DFT results

crystal; symmetry; system; method; intragrain lattice thermal conductivity along a for a grain size of 100 nm [W/m-K]; lattice thermal conductivity along the b axis within a single 100 nm grain [W/m-K]; lattice thermal conductivity κL of an individual 100 nm crystallite along the c axis [W/m-K]
ordered W0.5Mo0.5SeS; P3m1, #156; 600 K; r2SCAN+rVV10; 21; 21; 0.24
Sc2VTe4; Cm, #8; 600 K; r2SCAN+rVV10; 1.3; 2.1; 1.2
CsErSiS4; P212121, #19; 300 K; r2SCAN+rVV10; 0.85; 1.3; 0.39
Rb2PbTh2Te6; C2/m, #12; 300 K; r2SCAN+rVV10; 0.90; 0.78; 0.48
NaDyS2; R-3m, #166; 300 K; DFT-r2SCAN; 4.0; 4.0; 1.1
LiBaSb; P63/mmc, #194; 600 K; r2SCAN+rVV10; 1.4; 1.4; 1.2
Y5ScN6; C2/m, #12; 600 K; DFT-r2SCAN; 3.2; 3.0; 3.1
Sr3AlSb3; Cmce, #64; 600 K; r2SCAN+rVV10; 0.63; 0.64; 0.73
CaRuO4; Pbcn, #60; 600 K; DFT-r2SCAN; 1.3; 1.2; 1.9
ThHTeI; R3m, #160; 600 K; r2SCAN+rVV10; 3.0; 3.0; 0.42
Ba5Ti2N6; P-1, #2; 600 K; DFT-r2SCAN; 0.73; 0.89; 0.91
magnesium manganite (MgMn2O4); Imma, #74; 600 K; r2SCAN+U; 7.1; 5.5; 5.5